Computed values

When SrCaAg₂P₂ [P3̄m1] is calculated with DFT (PBEsol), the compression modulus is 67 GPa. We ran HISS+SOC on CsRbOsO4 [I-4] and found that its compression modulus is 15 GPa. We ran DFT (PBEsol) on WNi₃Zn₂ [P4/mmm] and found that its compression modulus is 201 GPa. We ran r2SCAN meta-GGA on α-B [R-3m] (at 10 GPa) and found that its compression modulus is 253 GPa. Experimentally, B (phase not stated) at ambient pressure has a bulk modulus of 178 GPa (isothermal). When CsNaY2Se4 [P-6m2] is calculated with DFT (PBEsol), the compression modulus is 40 GPa. We ran DFT (PBEsol) on LiNaSO₄ [I4̄] and found that its compression modulus is 37 GPa. When LaCu₂B₂C [I4/mmm] is calculated with PET-MAD-S 1.6 (machine-learned potential), the compression modulus is 132 GPa. When BaSb [C2/m] is calculated with DFT (PBEsol), the compression modulus is 31 GPa.